Calculations on the band of the bend of SiH bonded to three Si (2 modes per cell) beside the reacting site before the step Si2H6(g) → SiH3* + SiH3* (at two bonded surface atoms (bare Si and bare Ge)) on otherwise H-terminated Si(110) (simulation cell of 1.3 nm²) with rev-vdW-DF2 yield a harmonic wavenumber (intensity-weighted mean) of 604 cm-1.

With harmonic transition-state theory on rev-vdW-DF2, we obtain for H abstraction from SiH$_4$* forming SiH$_3$* and H* on Mo(321) functionalized with 1.8 acac per nm² (1.67 nm² cell, acac: acetylacetonate) (remark: this method missed its lab check on clean surfaces' barriers; an adsorbed state may be short-lived; it may split as it lands; the layer has a lower arrangement that the search missed) a log10 of the forward rate constant in s⁻¹ (200 °C) of 12.5, a log10 of the forward rate constant in s⁻¹ (300 °C) of 12.6 and a log10 of the forward rate constant in s⁻¹ (400 °C) of 12.7.

Calculations on N(CH$_3$)$_2$ transfer from adsorbed CpAl(N(CH$_3$)$_2$)2 to the Al/Ru-terminated RuAl(110) surface to leave adsorbed CpAl(N(CH$_3$)$_2$) with optB88-vdW//rev-vdW-DF2 (remark: this method puts whole depositions too far uphill; an adsorbate's ring lies on the surface, and has nearly left its metal) yield a reaction energy (each species adsorbed separately) of 0.59 eV.

Calculations on the gas-phase oxidative addition Cu(acac) + HCl → CuH(acac)Cl (acac: acetylacetonate) with PW6B95-D3(BJ) on a saddle from the learned potential OrbMol-v2 (remark: not checked against measurements; DFT didn't confirm this saddle) yield a transition-state electronic energy relative to the separated reactants (triplet path) of 173.6 kJ/mol.